Computed values

| Formula | Symmetry | Method | Maximum local magnetic moment [Bohr magnetons] | Magnetisation μ<sub>0M</sub> [T] | Absolute value of the spin polarization at E<sub>F</sub> [%] | Energy by which FM order is favored over the best competing order [meV per magnetic atom] |
|---|---|---|---|---|---|---|
| MnFe2B2 | P4/mbm | r²SCAN | 2.85 | 1.82 | 71 | 103 |